Computed values

formula & system & method & remark & result \\
\hline
SiGe:Sb (F-43m, [Sb] = 1.5×10²¹ cm⁻³, 6.25% of the Ge sublattice) & ordered alloy, periodically repeated neutral dopants, lattice constants fixed at the undoped r2SCAN values, no SOC & TASK on r2SCAN geometries & not checked against measurements & electron–dopant coupling strength (RMS matrix element × cell volume, Δk = 1.13 Å⁻¹, 0.07 eV from the CB edge) 66 eV Å³ \\
P42/nmc tetragonal ZrO2:(Nb,N), Nb on 6.25% of cation sites, N on 3.12% of anion sites & zero stress, one Zr30Nb2O62N2 special quasirandom structure (SQS) & r2SCAN+rVV10 & this method missed its lab check & average clamped static dielectric constant 49.5; lowest principal clamped static permittivity ε^S 18.8; second-largest principal static permittivity at constant strain 60.5; greatest principal value of the static relative permittivity tensor at zero strain change 69.1 \\
the gas-phase dissociative ionization e⁻ + TiCl3(NH3) → TiCl2(NH3)⁺ + Cl + 2 e⁻ & - & ωB97M-V//ωB97X-D3(BJ) & not checked against measurements & 0 K thermochemical threshold energy 11.29 eV \\
wurtzite GaN with Zn on 16.7% of the cation sites and Si on 16.7% of the cation sites & stress-free, one quasi-random Ga32Zn8Si8N48 cell, uniform polarization reversal through the layered hexagonal structure & HSE06 on r2SCAN+rVV10 geometries & not checked against measurements & polarization reversal barrier 484.3 meV per formula unit \\
a vacancy of Sn in free-standing monolayer 1T-SnSe2 & - & r2SCAN+rVV10 + spin-orbit coupling & such values missed their lab check & (-/2-) thermodynamic transition level above the valence band edge 1.61 eV; (-/2-) thermodynamic transition level below the conduction band edge -0.53 eV; position of the -1/-2 defect transition level relative to E_vac -4.68 eV \\
tetragonal (P42/nmc) ZrO2 with N on 3.12% of the anion sites and compensating vacancies on 1.56% of the O sites & clamped to the polar phase's (111) plane at -2% biaxial strain, in its own lowest orientation, Zr32O61N2 cell & HSE06 on r2SCAN+rVV10 geometries & not checked against measurements & calculated energy gap (counting any defect levels) 5.0 eV \\
amorphous multicomponent oxide with In, Ga and Zn cations in a mole ratio of 4:1:1 & O atom (bonded to 4 In at 2.12 to 2.20 Å), defect-free quenched configuration #1 & LAK on r2SCAN geometries & such values missed their lab check; a learned potential made the glass & NQCC C_Q for ¹⁷O -1.34 MHz \\
Al substituting for Si in a stack of amorphous SiO2 sandwiched between TiN(001) electrodes, with 1.7 nm⁻² of excess O & within the amorphous SiO2 layer, d = 10.4 Å from the electrode's outermost plane, interface 2, 4 O neighbours, 8.6×10¹³ cm^-2 & HSE06 & one site in one model; a lone defect's would differ; a hybrid's energy for a metal is a doubtful reference; not checked against measurements & formation energy at the electrode's Fermi level (against fcc Al and Si) 0.25 eV \\
Si-terminated fluorite NiSi2(111) roughened by 0.5 monolayer of its own atoms on random lattice sites & averaged over 2 configurations, as-cleaved spacing of 0.78 Å between the top layer and the next (Ni) layer, 151 Å² surface cell & PBEsol + Boltzmann transport & the same calculation in r2SCAN missed its lab check on pure metals & diffuse scattering fraction 1 - p (0 for specular scattering) 0.720; Δρ·d per surface, thick-film limit 20.39 μΩ cm nm \\
O-covered Ir(111) (0.25 ML, fcc sites, 2×2) & Cl atom (bonded to W; Cl-W 2.26 Å; one of 2 alike) of intact adsorbed WCl5, coverage = 0.98/nm2 & r2SCAN on r2SCAN+rVV10 geometries & a bond of the surface opens & ground-state Bader charge of Cl -0.43 e; QTAIM charge of Cl in the presence of the core hole, including the hole's charge 0.06 e; Bader electrons gained by the adsorbate upon core-hole creation (overestimates the charge transfer) 0.88 \\
Si-H scission by F⁻ (aq., SiH(SiH3)2-H cluster for Si) & 4 additional explicit water molecules, 1 M etchant, associative mechanism & r2SCAN-D4/SMD//B3LYP-D4 & this method missed its lab check; the change with temperature is unreliable & common logarithm of the transition-state theory (TST) rate per bond per second in 1 molar etchant at 80 °C -2.8 \\
Σ3 [1-10] (55-1)/(117) asymmetric tilt boundary in CsCl-type RuAl & - & r2SCAN & - & site-to-nucleus distance of the largest interstitial site 2.10 Å \\